DFT results

Compound, Functional, Remark, Result
a single Mn adatom on Cu(110) under 1.5% of biaxial tension, r2SCAN+rVV10, not checked against measurements, lowest-barrier direction's hop activation energy 0.128 eV; hopping diffusion barrier E_hop along the next-easiest direction after the easiest 1.088 eV; adatom–substrate atom exchange barrier 0.255 eV
a single In adatom on Zn(0001), RPBE, the same calculation in r2SCAN+rVV10 missed its lab check on barriers, lowest-barrier direction's hop activation energy 0.013 eV
a single Ni adatom on Ti(0001) under 1.5% of biaxial compression, RPBE, not checked against measurements, lowest-barrier direction's hop activation energy 0.158 eV
a single Ni adatom on bare InP(110), rev-vdW-DF2, "the same calculation in r2SCAN+rVV10 missed its lab check on barriers; the adatom is metastable, as it's lower once it enters or rearranges the surface; it lies within the top layers, so is no ordinary adatom", lowest-barrier direction's hop activation energy 0.447 eV; hopping diffusion barrier E_hop along the next-easiest direction after the easiest 1.333 eV
"a single F adatom on bare WC(0001), ending in W", rev-vdW-DF2, the same calculation in r2SCAN+rVV10 missed its lab check on barriers, lowest-barrier direction's hop activation energy 0.444 eV
a single Al adatom on bare monoclinic ZrO2(-111), HSE06//r2SCAN+rVV10, the same calculation in r2SCAN+rVV10 missed its lab check on barriers, lowest-barrier direction's hop activation energy 0.953 eV; hopping diffusion barrier E_hop along the next-easiest direction after the easiest 1.100 eV
Ru₁ on 3% biaxially strained (tensile) monolayer WS2, r2SCAN+rVV10, this method missed its lab check on barriers, lowest-barrier direction's hop activation energy 0.963 eV
a single Bi adatom on Pd(100), r2SCAN+rVV10, this method missed its lab check on barriers; the slab's magnetism may be an artefact, lowest-barrier direction's hop activation energy 1.027 eV; adatom–substrate atom exchange barrier 1.187 eV
a single Co adatom on Ta(110) with Mn in a quarter of its top layer, r2SCAN+rVV10, "not checked against measurements; the adatom is partly embedded, or the surface buckles under it; functionals disagree on its spin; the clean slab's structure differs between functionals; the added element's arrangement is assumed", lowest-barrier direction's hop activation energy 0.841 eV; adatom–substrate atom exchange barrier 0.977 eV
a single Si adatom on monolayer MoTe2, r2SCAN+rVV10, this method missed its lab check on barriers; functionals disagree on its spin, lowest-barrier direction's hop activation energy 0.119 eV
Na adatom on Mo(100), RPBE, the same calculation in r2SCAN+rVV10 missed its lab check on barriers, lowest-barrier direction's hop activation energy 0.111 eV
Na on 1L 1T-ZrS2 (one adsorbed atom), PBEsol, the same calculation in r2SCAN+rVV10 missed its lab check on barriers, lowest-barrier direction's hop activation energy 0.136 eV
a single Pt adatom on monolayer 1T-SnS2, HSE06//r2SCAN+rVV10, the same calculation in r2SCAN+rVV10 missed its lab check on barriers, lowest-barrier direction's hop activation energy 1.811 eV
single Sb adatom on clean NiSi(010) (Pnma setting with b as the shortest axis), rev-vdW-DF2, "the same calculation in r2SCAN+rVV10 missed its lab check on barriers; probably depends on the cell's size; the thin slab distorts; the surface is metastable, as it has a lower form", lowest-barrier direction's hop activation energy 0.465 eV; hopping diffusion barrier E_hop along the next-easiest direction after the easiest 0.639 eV
single Co adatom on the Ru(0001) surface whose outermost layer is one-quarter Ga, r2SCAN+rVV10, not checked against measurements; the slab's magnetism may be an artefact; the added element's arrangement is assumed, lowest-barrier direction's hop activation energy 0.381 eV
a single Co adatom on Ag(111) under 1.5% of biaxial tension, PBEsol, not checked against measurements, lowest-barrier direction's hop activation energy 0.071 eV
a single In adatom on bare GaN(10-10), HSE06//r2SCAN+rVV10, the same calculation in r2SCAN+rVV10 missed its lab check on barriers, lowest-barrier direction's hop activation energy 0.355 eV; hopping diffusion barrier E_hop along the next-easiest direction after the easiest 0.843 eV
a single Co adatom on two layers of pseudomorphic Co on Rh(111), r2SCAN+rVV10, not checked against measurements; a lower route may have been missed; it's partly embedded in the top layer; the added element's arrangement is assumed, lowest-barrier direction's hop activation energy 0.295 eV; adatom–substrate atom exchange barrier 0.274 eV
adsorbed Re monomer on the clean (001) surface of beta-Mo2N, rev-vdW-DF2, "the same calculation in r2SCAN+rVV10 missed its lab check on barriers; the adatom is metastable, as it's lower once it enters or rearranges the surface; functionals disagree on its spin", lowest-barrier direction's hop activation energy 1.138 eV
"Al/Ir(111) (single adatom, 3% biaxial tensile strain)", r2SCAN+rVV10, not checked against measurements; the program warned about an electronic state, lowest-barrier direction's hop activation energy 0.363 eV
"Zn/InAs(110) (single adatom, bare surface)", r2SCAN+rVV10, this method missed its lab check on barriers, lowest-barrier direction's hop activation energy 0.488 eV; hopping diffusion barrier E_hop along the next-easiest direction after the easiest 0.793 eV
B adatom on Al(111), RPBE, "the same calculation in r2SCAN+rVV10 missed its lab check on barriers; the adatom is metastable, as it's lower once it enters or rearranges the surface; it may sink or react before it hops", lowest-barrier direction's hop activation energy 0.356 eV
Ag adatom on Os(0001), PBEsol, the same calculation in r2SCAN+rVV10 missed its lab check on barriers, lowest-barrier direction's hop activation energy 0.093 eV
Ni adatom on W(211), RPBE, the same calculation in r2SCAN+rVV10 missed its lab check on barriers, lowest-barrier direction's hop activation energy 0.434 eV; hopping diffusion barrier E_hop along the next-easiest direction after the easiest 0.996 eV